Simulation summary

LaRhSi [P2_13] by DFT (r2SCAN) => magnetization M 0.00 Bohr magnetons per atom
CoMoTe4 [R3m] by r²SCAN+rVV10 => magnetization M 0.00 Bohr magnetons per atom
ZrSiO [P4/nmm] by DFT (PBEsol) => magnetization M 0.00 Bohr magnetons per atom
RhIrSe3 [R3c] by r²SCAN+rVV10 => magnetization M 0.00 Bohr magnetons per atom
Ba8Bi4O24Pb3Pt [R-3] by r²SCAN+rVV10 (remark: the magnetic order is undecided) => magnetization M 0.02 Bohr magnetons per atom
disilver hydrogen phosphate [Pmn2_1] by DFT (r2SCAN) => magnetization M 0.00 Bohr magnetons per atom
ZnTlAlSiAs4 [I-4] by r²SCAN+rVV10 => magnetization M 0.00 Bohr magnetons per atom
Ag3In3Mg2S8 [R-3m] by DFT (r2SCAN) => magnetization M 0.00 Bohr magnetons per atom
NH4In4Br5 [Cmm2] by r²SCAN+rVV10 => magnetization M 0.00 Bohr magnetons per atom
As2O6Pb [P-31m] by DFT (r2SCAN) => magnetization M 0.00 Bohr magnetons per atom
COs3Tc2 [P6_3/mmc] by DFT (r2SCAN) => magnetization M 0.00 Bohr magnetons per atom
Cs4Hg3ZnIn2Ga2Te12 [C2/c] by DFT (r2SCAN) => magnetization M 0.00 Bohr magnetons per atom